Computed values

r²SCAN predicts that tetragonal BaInMg2Rh (P4/mmm) has a first-neighbor distance r(Mg–Rh) of 2.55 Å, a first-neighbor distance r(Rh–In) of 2.59 Å and a first-neighbor distance r(Ba–In) of 3.61 Å.

r²SCAN predicts that Ni3VSe3S (R3m) has a first-neighbor distance r(V–S) of 2.20 Å, a first-neighbor distance r(Ni–S) of 2.22 Å and a first-neighbor distance r(V–Se) of 2.34 Å.